DFT results

* γ-Ca₂SiO₄ in No. 62: r²SCAN+U, at the excited state's structure Eu(II) 5d level depth ΔE below the host CB edge 0.93 eV